Simulation summary

formula, space group, system, theory, remark, result
Ca4Bi2Te, I-42d, -, r2SCAN+rVV10, -, vibrational Helmholtz free energy at 50 K 21 meV per atom; vibrational Helmholtz free energy at 100 K 15 meV per atom; vibrational Helmholtz free energy at 200 K -11 meV per atom; vibrational Helmholtz free energy at 298 K -49 meV per atom; vibrational Helmholtz free energy at 600 K -210 meV per atom; vibrational Helmholtz free energy at 1000 K -482 meV per atom
ZnAl4O7, C2/c, at 300 K, r2SCAN, -, median velocity of phonons carrying heat along the worst-conducting direction 2.5 km s⁻¹; median lifetime of heat-carrying phonons along the direction of lowest thermal conductivity 7.9 ps
TaW3, Cmcm, -, r2SCAN, -, avg. on-site spring constant k of Ta 312 N/m; avg. on-site spring constant k of W 297 N/m
Sc2InS4, Fd-3m, -, r2SCAN, -, formation enthalpy -1.7 eV atom⁻¹
PrCuAl3, I4mm, -, r2SCAN, -, avg. on-site spring constant k of Pr 116 N/m; avg. on-site spring constant k of Cu 116 N/m; avg. on-site spring constant k of Al 110 N/m
KCuHfS3, Cmcm, electrons, r2SCAN with spin–orbit coupling, "The undoped crystal's own electrons and holes change the coefficient by 10 μV/K or more up to 10¹⁸ per cm³ at 900 K, and the second set's often at heavier doping and lower temperature too. Those values hang on the gap, and on giving electrons and holes the same relaxation time. r2SCAN usually makes a gap too narrow. HSE06 gives these bands a gap of 1.64 eV", maximum power factor per unit relaxation time (PF/τ) at 300 K 20 ×10¹⁰ W/(m K² s); maximum power factor per unit relaxation time (PF/τ) at 600 K 42 ×10¹⁰ W/(m K² s); maximum power factor per unit relaxation time (PF/τ) at 900 K 55 ×10¹⁰ W/(m K² s)
LaBiO4, P21/c, electrons, HSE06 with spin–orbit coupling, -, thermopower S with 1e+18 carriers/cm³ at 900 K -581 μV/K; thermopower S with 1e+19 carriers/cm³ at 900 K -384 μV/K; thermopower S with 1e+20 carriers/cm³ at 900 K -200 μV/K; thermopower S with 1e+21 carriers/cm³ at 900 K -70 μV/K
NaScS2, R-3m, electrons, HSE06 with spin–orbit coupling, -, maximum power factor per unit relaxation time (PF/τ) at 300 K 15 ×10¹⁰ W/(m K² s); maximum power factor per unit relaxation time (PF/τ) at 600 K 40 ×10¹⁰ W/(m K² s); maximum power factor per unit relaxation time (PF/τ) at 900 K 72 ×10¹⁰ W/(m K² s)
Mn2TiSe4, Cm, at 300 K, r2SCAN, -, κ_lat (a axis) 1.1 W m⁻¹ K⁻¹; phonon thermal conductivity along b 2.1 W m⁻¹ K⁻¹; lattice thermal conductivity κ_l in the c direction 1.1 W m⁻¹ K⁻¹
PdGeO4, C2/m, T/K = 300, r2SCAN+rVV10, -, median group speed of heat-carrying modes in the direction of best heat conduction 4.1 km s⁻¹; median relaxation time τ of the heat carriers in the direction of maximum thermal conductivity 20 ps
GdMoO4, I41/amd, -, r2SCAN+U and HSE06, has imaginary modes, electronic part of the relative permittivity (ε_el) 3.99; refractive index (RI) 2.00; optical birefringence 0.176; below-bandgap Fresnel reflectance 0.111; electronic dipole polarizability 10.6 Å³ per formula unit; frequency of the highest polar LO mode 888 cm^-1
Y2Te4O11, C2/c, electrons, HSE06 with spin–orbit coupling, -, thermopower S with 1e+18 carriers/cm³ at 900 K -780 μV/K; thermopower S with 1e+19 carriers/cm³ at 900 K -582 μV/K; thermopower S with 1e+20 carriers/cm³ at 900 K -384 μV/K; thermopower S with 1e+21 carriers/cm³ at 900 K -187 μV/K
TlTbTe2, R-3m, electrons, r2SCAN with spin–orbit coupling, "The undoped crystal's own electrons and holes change the coefficient by 10 μV/K or more up to 10¹⁸ per cm³ at 600 K and up to 10¹⁹ at 900 K, and the second set's often at heavier doping and lower temperature too. Those values hang on the gap, and on giving electrons and holes the same relaxation time. r2SCAN usually makes a gap too narrow. In the DFT code and without spin-orbit coupling, HSE06 gives these bands a gap of 0.94 eV", thermopower S with 1e+18 carriers/cm³ at 900 K -36 μV/K; thermopower S with 1e+19 carriers/cm³ at 900 K -474 μV/K; thermopower S with 1e+20 carriers/cm³ at 900 K -329 μV/K; thermopower S with 1e+21 carriers/cm³ at 900 K -136 μV/K
Rb2YInI6, R3, -, r2SCAN+rVV10, has imaginary modes, softest phonon mode frequency (negative if unstable) -7 cm^-1; maximum phonon frequency 181 cm^-1; frequency of the highest longitudinal optical (LO) mode at the Γ point 181 cm^-1
K4CdAs2, R-3m, -, r2SCAN with spin–orbit coupling, "The undoped crystal's own electrons and holes change the coefficient by 10 μV/K or more up to 10¹⁹ per cm³ at 900 K, and the second set's often at heavier doping and lower temperature too. Those values, of which some even have their sign reversed, hang on the gap, and on giving electrons and holes the same relaxation time. r2SCAN usually makes a gap too narrow. HSE06 gives these bands a gap of 1.28 eV", "a-axis Seebeck coefficient α_a (undoped, T = 600 K) -696 μV/K; a-axis Seebeck coefficient α_a (undoped, T = 900 K) -478 μV/K; Seebeck coefficient along c at zero doping and T = 600 K -818 μV/K; Seebeck coefficient along c at zero doping and T = 900 K -558 μV/K"
Cu2BeGeTe4, I-4, holes, r2SCAN with spin–orbit coupling, "The undoped crystal's own electrons and holes change the coefficient by 10 μV/K or more up to 10¹⁹ per cm³ at 300 K, up to 10²⁰ at 600 K and up to 10²⁰ at 900 K, and the second set's often at heavier doping and lower temperature too. Those values, of which some even have their sign reversed, hang on the gap, and on giving electrons and holes the same relaxation time. r2SCAN usually makes a gap too narrow. HSE06 gives these bands a gap of 0.52 eV", thermopower S with 1e+18 carriers/cm³ at 300 K -7 μV/K; thermopower S with 1e+19 carriers/cm³ at 300 K 157 μV/K; thermopower S with 1e+20 carriers/cm³ at 300 K 85 μV/K; thermopower S with 1e+21 carriers/cm³ at 300 K 33 μV/K